| formula | space group | case | method | remark | result |
|---|---|---|---|---|---|
| defect chalcopyrite mercury selenogallate | I-4 | +1.5% uniaxial deformation along [001], cell otherwise fixed | PBEsol | without LO-TO splitting | maximum zone-center phonon frequency (no LO-TO splitting) 251 1/cm |
| GaBP2 | P3m1 | ε_biax = +1% in the (0001) plane | PBEsol | - | lowest optical phonon frequency at Γ (imaginary shown as negative) 115.2 1/cm |